Computed values

| Compound | Space group | Case | Method | Remark | Result |
|---|---|---|---|---|---|
| CuZnAs(0001) | P-3m1 | film thickness 21.6 Å | MVS | - | N(E) within ~0.2 eV of EF 0.400 states/eV per atom |
| Mn6CN2 | P-31m | neutral nitrogen self-interstitial, 27-atom cell, chemical potentials of the pure elements | HSE06 | doubtful: it includes the strain energy of another functional's geometry | formation enthalpy 1.80 eV |
| CdHg2S2Se | C2 | antimony-on-selenium substitution, sublattice concentration 1/4 | rVV10 | doubtful | substitution energy 1.04 eV |
| RhIn2 | - | film, in (10-10) orientation,, thickness t ≈ 13 Å | HSE12s | - | theoretical Eg 0.00 eV |